DFT results

## Rb2Be2Si2O7 (space group Pnn2)
r²SCAN results
electronic band gap at the r2SCAN level without SOC: 5.10 eV

## Ta4SiSe8 (space group F-43m)
r²SCAN results
E_form: -0.75 eV per atom

## monoclinic PtMnCuO₆ (space group C2/c)
r²SCAN+U results
E_form: -0.91 eV per atom

## Ba3Cu2Ga2 (space group C2/m)
r²SCAN results
unscreened intraband plasma energy: 2.15 eV
minimum unscreened plasma energy over polarizations: 1.79 eV
lowest-energy plasmon: 9.38 eV
−ε′/ε″ (633 nm): 0.34
solar absorptance α_s (opaque): 46 %
visible light transmittance of a 10 nm film: 40 %